Formula & System & Theory & Result \\
\hline
gaseous SOI2⁺ & doublet, rearranged, cation of: diiodooxosulfur & ωB97X-D3(BJ) & sulfur–oxygen distance 1.426 angstrom; shortest sulfur–iodine distance 2.487 angstrom \\
gaseous SOF4⁺ & doublet, cation of: thionyl tetrafluoride & ωB97X-D3(BJ) & sulfur–oxygen distance 1.527 angstrom; shortest S–F bond length (central atom to ligand) 1.497 angstrom; maximum centre-to-ligand S–F distance 1.548 angstrom; minimum F-S-F angle 92 degrees; largest fluorine–sulfur–fluorine bond angle 174 degrees; smallest ∠(F–S–O) 87 degrees \\
gaseous S(OEt)2 & - & PBE0-D3(BJ) & central-atom-to-ligand S-O distance 1.628 angstrom; IAO atomic charge at the S center 0.62 e; q_Bader(S), central atom 1.14 e \\
gaseous SO2Cl2⁺ & doublet, cation of: sulfuryl chloride & ωB97X-D3(BJ) & S–O distance (center to ligand) 1.458 angstrom; S–Cl distance (center to ligand) 1.916 angstrom; Cl-S-Cl bond angle 106 degrees; Cl–S–O angle 112 degrees; O-S-O bond angle 103 degrees \\
gaseous SO2Cl2 & name: sulfuryl chloride & ωB97X-D3(BJ) & S–O distance (center to ligand) 1.415 angstrom; S–Cl distance (center to ligand) 2.004 angstrom; Cl-S-Cl bond angle 100 degrees; Cl–S–O angle 108 degrees; O-S-O bond angle 123 degrees \\
gaseous S(OMe)2⁻ & doublet, anion of: dimethoxosulfur & ωB97X-D3(BJ) & S–O distance (center to ligand) 1.859 angstrom; O-S-O bond angle 160 degrees \\
gaseous S(O)H⁺ & singlet, cation of: hydridooxosulfur & ωB97X-D3(BJ) & sulfur–oxygen distance 1.429 angstrom; sulfur–hydrogen distance 1.385 angstrom; H–S–O angle 104 degrees \\
gaseous SO3⁻ & doublet, anion of: sulfur trioxide & ωB97X-D3(BJ) & S–O distance (center to ligand) 1.475 angstrom; O-S-O bond angle 114 degrees \\